DFT results

According to rev-vdW-DF2, hafnium silicide (Hf5Si3) in P63/mcm has a harmonic formation enthalpy at 298 K of -0.728 eV per atom.